First-principles data

Zr3NbZn2 (space group P4/mmm) by r2SCAN meta-GGA -> wavelength (dip in reflectance) 560 nm, reflectance (dip in reflectance) 50 %
CaNiGeN (space group P4/nmm) by r2SCAN meta-GGA -> wavelength (dip in reflectance) 640 nm, reflectance (dip in reflectance) 32 %